## c-silicon, substitutional Ni dopant, charge -2, spin 1, about C3v symmetry, nucleus: Si with 4 Si at 2.36 Å, 5.9 Å from the atom with the most spin, mean of 6 alike
DD-PBE0 on HSE06 geometries results
net spin within the atom's Voronoi cell: 0.027 electrons